When the Ge_Zr-Ge_Zr associate in monoclinic ZrO2 (charge -1, spin 1/2, about C1 symmetry, nucleus: O with 1 Ge at 1.87 Å and 2 Zr at 2.09 to 2.11 Å, 1.87 Å from the atom with the most spin) is calculated with r2SCAN on HSE06 geometries (remark: this charge is never the stable one), the quadrupole coupling eQVzz/h of ¹⁷O is -2.92 MHz and the net spin on the atom (in its Voronoi cell) is 0.056 electrons.